Calculated properties

Q: What does DFT (r2SCAN) give for the (101) face of MgHf3N4 in #12 (remark: on (101), next to Hf and N)?
A: The activation barrier Ea for dissociative adsorption of H2(g) calculated with the r2SCAN functional is 0.435 eV, the kinetic barrier to dissociation of surface-bound H2 with the r2SCAN meta-GGA is 0.52 eV, the energy of the H2 dissociation transition state with the r2SCAN functional is 0.43 eV and the r2SCAN dissociative adsorption energy of H2 (adjacent fragments) is 0.01 eV.